Within BLYP, orthorhombic NaLi₂Nb₃Rh₃In₃ (space group Imm2) (remark: doubtful: it includes the strain energy of another functional's geometry) is found to have an energy of mixing from LiNbRhIn and NaNbRhIn in the F-43m structure of 5.121 meV/atom.